{"compound": "CrFe4Ni", "space_group": "F-43m", "method": "HSEsol", "net magnetization [μB/atom]": 2.73}
{"compound": "K2RuClBr5", "space_group": "I4mm, no. 107", "method": "PBEsol+SOC", "net magnetization [μB/atom]": 0.22}
{"compound": "CuAgCoBr4", "space_group": "I-4", "system": "-1.5% uniaxial strain along [110]", "method": "HSE06", "net magnetization [μB/atom]": 0.43}
{"compound": "Ta-Ir-Co-Al compound TaIrCoAl", "space_group": "R3m, no. 160", "method": "SCAN0", "net magnetization [μB/atom]": 0.00}
{"compound": "antiperovskite Co3PdN", "method": "M06-SX", "net magnetization [μB/atom]": 1.21}
{"compound": "Cu3Au-type MnNi3", "system": "uniaxial strain ∥ [001]: +1%", "method": "HSE06", "net magnetization [μB/atom]": 1.46, "observed": "unstrained MnNi3 (Cu3Au type (L1_2), Pm-3m): saturation moment per atom 1.02 μB"}
{"compound": "isoferroplatinum (FePt3)", "method": "r2SCAN+SOC", "remark": "not the ground state", "net magnetization [μB/atom]": 1.16, "observed": "FePt3 (disordered fcc, Fm-3m): saturation moment per atom 1 μB (disordered by cold working, low temperature)"}
{"compound": "SrCo2As2 (strontium cobalt arsenide)", "space_group": "I4/mmm, no. 139", "method": "LDA", "net magnetization [μB/atom]": 0.22}
{"compound": "La2Mn2O3Te2", "space_group": "Immm, no. 71", "method": "r²SCAN", "net magnetization [μB/atom]": 0.00}
{"compound": "W-Ni compound WNi4", "space_group": "I4/mmm, no. 139", "method": "r²SCAN", "net magnetization [μB/atom]": 0.47}
{"compound": "ScV3O6 (scandium vanadium oxide)", "space_group": "R3, no. 146", "method": "HISS", "net magnetization [μB/atom]": 0.60}
{"compound": "hexagonal Mn3Ge", "space_group": "P63/mmc", "system": "+1.6% biaxial strain in the (0001) plane", "method": "LDA+SOC", "net magnetization [μB/atom]": 1.98, "observed": "unstrained Mn3Ge (D0_22, I4/mmm): saturation moment per atom 0.23 μB (298 K, composition Mn3.4Ge)"}
{"compound": "FeSbS", "space_group": "Pmn2_1, no. 31", "method": "HSE06", "net magnetization [μB/atom]": 0.39}
{"compound": "Eu-Mg-Zn-Al compound EuMgZnAl", "space_group": "F-43m, no. 216", "system": "under 1.5 GPa", "method": "HSE06", "net magnetization [μB/atom]": 1.77}
{"compound": "HfTi2Cu3", "space_group": "P-3m1", "system": "on the lattice of HfTi2Zn3", "method": "r²SCAN", "net magnetization [μB/atom]": 0.49}
{"compound": "CoFeB2", "space_group": "Amm2", "method": "PBEsol", "net magnetization [μB/atom]": 0.16}
{"compound": "CoSnCl2F4", "space_group": "P-1, no. 2", "method": "PBEsol+SOC", "net magnetization [μB/atom]": 0.37}
{"compound": "EuAgTeF", "space_group": "P4/nmm", "system": "on the lattice of EuAgSeF", "method": "LDA+U", "net magnetization [μB/atom]": 1.75}
{"compound": "Mn-Co-Pt-Ni compound MnCoPtNi", "space_group": "P-1, no. 2", "method": "LDA", "net magnetization [μB/atom]": 1.26}
{"compound": "W2V2SSe7", "space_group": "P3m1", "system": "on the lattice of W2Mo2SSe7", "method": "HSE06", "net magnetization [μB/atom]": 0.17}
{"compound": "Hf3VN4", "space_group": "Pmmm", "system": "on the lattice of Hf3TiN4", "method": "r2SCAN+rVV10", "net magnetization [μB/atom]": 0.27}
{"compound": "Mn8CN", "space_group": "Fm-3m, no. 225", "method": "TPSS", "net magnetization [μB/atom]": 2.35}
{"compound": "AlB2-type chromium diboride", "system": "sheared by +0.75% between the [1-100] and [11-20] axes", "method": "MS-B86bl", "net magnetization [μB/atom]": 0.65}
{"compound": "LuMnNO", "space_group": "P4/mmm, no. 123", "method": "r2SCAN+rVV10", "remark": "not the ground state", "net magnetization [μB/atom]": 1.22}
{"compound": "Re-Fe-Ni compound ReFe2Ni", "space_group": "P4/mmm, no. 123", "system": "under 2.5 GPa", "method": "PBEsol", "remark": "doubtful: it relaxed to a cell whose proportions differ from the given one's by over 8%", "net magnetization [μB/atom]": 0.27}
{"compound": "Cs2MoOF5", "space_group": "I4mm", "method": "LDA+U+SOC", "net magnetization [μB/atom]": 0.11}
{"compound": "Mn-Rh-Al compound MnRh2Al3", "space_group": "P4/mmm, no. 123", "method": "HSE06", "net magnetization [μB/atom]": 0.52}
{"compound": "Mn2SiSe4", "space_group": "Cmmm, no. 65", "method": "HSE06", "net magnetization [μB/atom]": 0.00}
{"compound": "RuCo2GeSi2", "space_group": "P4mm, no. 99", "method": "PBEsol", "net magnetization [μB/atom]": 0.13}
{"compound": "manganese aluminum (MnAl)", "space_group": "Pm-3m, no. 221", "system": "biaxially strained by +0.8% in the (110) plane", "method": "LDA", "net magnetization [μB/atom]": 0.90}
{"compound": "Mn-Fe-Al compound MnFe2Al3", "space_group": "P4/mmm, no. 123", "method": "TM", "net magnetization [μB/atom]": 0.52}
{"compound": "FeNiPd7", "space_group": "Fmm2", "method": "HSE06", "net magnetization [μB/atom]": 0.78}